formula & space group & case & functional & calculated band gap E_g [eV] & measured \\
\hline
tetragonal ZrAl2Ge & I4/mmm & - & HSEsol & 0.0 & - \\
MgCdPt2In2 & P-4m2 & +2% biaxial strain in the (001) plane & HSE06 hybrid DFT & 0.0 & - \\
InAl5N4P2 & R3 & - & HSE12 & 2.5 & - \\
rock-salt gallium mononitride & - & - & r2SCAN0 & 3.0 & GaN (2H, P63mc): band gap = 3.44 eV (direct) \\
V2Fe & Fddd & - & vdW-DF-cx & 0.0 & - \\
trigonal MoSiGe & P3212 & +1.5% biaxial strain in the (0001) plane, other dimensions held & HSE06 hybrid DFT & 0.5 & - \\
MgZn2Te3 & Cmc21 & - & GGA-PBEsol & 1.6 & - \\
HfMoS3Te & P3m1 & - & HISS & 0.0 & - \\